Within strained cells' stresses (r2SCAN), Na2TiGeO5 in P4/nmm is found to have a longitudinal modulus used as AMSET input of 158 GPa.

Within strained cells' stresses (r2SCAN), rock-salt MgS in No. 225 is found to have a longitudinal modulus used as AMSET input of 157 GPa.